| Formula | System | Theory | Remark | Magnetic moment of the Mn solute [μB] |
|---|---|---|---|---|
| Mn at the Co site of the Σ9 (221) symmetric tilt grain boundary about [1-10] in fluorite CoSi2 | 0.79 solute atoms per nm² | DFT-LDA | a lower, rearranged form isn't counted; the functionals differ on the solute's moment | 0.00 |